Computed values

Mn3CuPo4 in I-42m by r2SCAN with spin-orbit coupling in second variation → orbital moment of the most magnetic atom in r2SCAN 0.067 μB
Mn$_{2}$La$_{3}$PN$_{4}$ in No. 123 by r2SCAN with spin-orbit coupling in second variation → orbital moment of the most magnetic atom in r2SCAN -0.010 μB